DFT results

Crystal, Symmetry, Theory, Result
Ba3ScGa2O8, C2/m, r²SCAN, conduction-band effective mass 3.30 mₑ
C20H16Cl6N4O4, P-1, r²SCAN+rVV10, electron DOS effective mass 4.5 mₑ; effective conduction band density of states (300 K) 2.4e+20 cm⁻³; energy difference between the first and second conduction bands 0.75 eV; effective mass of holes 7.7 mₑ; hole DOS mass m_dh 7.1 mₑ; effective density of states in the valence band at room temperature 4.7e+20 cm⁻³